formula, space group, case, functional, result
trigonal ScGa3Al4N8, "P3m1, no. 156", -, PET-MAD-S 1.6 (machine-learned potential), lowest optical phonon at the zone centre (negative if imaginary) 56.61 cm⁻¹; mean lattice thermal conductivity at 300 K 89.60 W/(m K); lattice thermal conductivity across the c axis at 300 K 113.9 W/(m K); lattice thermal conductivity along the c axis at 300 K 40.96 W/(m K); mean lattice thermal conductivity at 300 K with a single isotope of each element 93.79 W/(m K)
NaYOsH6, F-43m, at 4 GPa, DFT (PBEsol), lowest optical phonon at the zone centre (negative if imaginary) 174.0 cm⁻¹; mean electronic relative permittivity 5.520; long-wavelength refractive index (mean over directions) 2.349; birefringence (extraordinary less ordinary index) 0.000
rhombohedral KRb2TlCl6, "R-3, no. 148", -, SG4, lowest optical phonon at the zone centre (negative if imaginary) 45.49 cm⁻¹; mean electronic relative permittivity 2.730; long-wavelength refractive index (mean over directions) 1.652; birefringence (extraordinary less ordinary index) 0.030
rhombohedral SrMg2P2O8, "R-3, no. 148", lattice fixed to that of BaMg2P2O8, r2SCAN meta-GGA, lowest optical phonon at the zone centre (negative if imaginary) 37.15 cm⁻¹; mean electronic relative permittivity 2.644; long-wavelength refractive index (mean over directions) 1.626; birefringence (extraordinary less ordinary index) 0.000